Simulation summary

crystal & symmetry & method & remark & result \\
\hline
CsGaS2-mC16 & C2/c & r²SCAN+rVV10 & - & density ρ 3.67 g/cc; energy relative to the most stable decomposition products 26 meV/atom; atomization energy per atom 3.75 eV atom⁻¹ \\
ThGeTe4 & Cmc21, orthorhombic & r²SCAN+D4 & - & magnetic moment per atom 0.00 μ_B/atom \\
VBO4 & I-4 & r²SCAN+rVV10 & - & volume per atom 13.3 Å³/atom \\
Sb4O5 & I-4m2, tetragonal & r²SCAN with independent particles and HSE06's gap, where absorption reaches 1 per μm & by direct transitions alone, 0.19 eV above the indirect gap & optical absorption edge taken at α = 1 μm⁻¹ 3.15 eV \\